DFT results

Compound; Space group; Method; Result
intermetallic Ca2Cu4Ga3; Cmce, orthorhombic; r²SCAN; "spectral width of the indefinite-permittivity range 0.00 eV; average interband ε₂ between 800 and 2500 nm 53"
NaLi2NpO4 (sodium lithium neptunium oxide); Cm, monoclinic; r²SCAN; size of the spin moment per neptunium atom with spin-orbit interaction included 1.54 μB